Simulation summary

Nb2 Ru1 Te4, slab model of the (110) surface, around 11 Å in thickness, indices relative to the ordered structure's axes, outermost Te exchanged for S by DFT (PBEsol) => ⟨d<sub>NN</sub>⟩ 2.548 angstrom, thickness d from the bottommost to the topmost atom 9.398 angstrom, distance from a substituted site to the nearest host atom in the film 2.342 angstrom
Hf2 Te6 Ti1 (space group R-3), 2D slab, 1-layer-thick film by r²SCAN+D3(BJ)-ATM+SOC (remark: doubtful: the k-mesh, or the interpolation on it, may be too coarse) => density of states within about 0.2 eV of the Fermi energy 0.374 states/eV per atom